## AuGeP in P3m1
PBEsol results
volume: 17.2 Å³ per atom

## Hg₃Se₂Te in Cm
N12 results
volume: 31.5 Å³ per atom